formula & case & theory & remark & spin-up minus spin-down electron count in the atom's Voronoi cell [electrons] \\
\hline
Si & O$_{\mathrm{i}}$-C$_{\mathrm{i}}$, charge +1, spin 1/2, about Cs symmetry, nucleus: Si with 1 O at 1.77 Å, 1 C at 1.82 Å and 3 Si at 2.32 to 2.59 Å, 1.82 Å from the atom with the most spin, mean of 2 alike & PBEsol on HSE06 geometries & sensitive to the k-mesh & 0.013 \\